Q: What does r2SCAN give for a (001)-oriented surface of HgSn$_2$Ge$_4$SiAs$_2$ (#119)?
A: The specific surface energy is 0.15 J/m².

Q: What does r2SCAN give for a (110)-oriented surface of La$_6$Ni$_6$P$_{17}$ (#217) (ISPIN = 1)?
A: The specific surface energy is 1.21 J/m².

Q: What does r2SCAN give for the (01-12) surface of Li3BaYCd2Sb4 (P3m1)?
A: The specific surface energy is 0.41 J/m².

Q: What does r2SCAN give for a (111)-oriented surface of NiBeP (#216) (ISPIN = 1)?
A: The specific surface energy is 1.24 J/m².

Task: estimate the r2SCAN result for a (111)-oriented surface of Mo$_3$Ir (#223).
Answer: specific surface energy 3.05 J/m²

Task: estimate the r2SCAN result for a (301)-oriented surface of GaSn$_9$ (#82).
Answer: specific surface energy 0.67 J/m²

Task: estimate the r2SCAN+rVV10 result for a (100)-oriented surface of half-Heusler ZrRuTe.
Answer: specific surface energy 1.89 J/m²

Task: estimate the r2SCAN+rVV10 result for a (10-11)-oriented surface of Sr$_6$CaY$_2$O$_9$ (#162).
Answer: specific surface energy 0.66 J/m²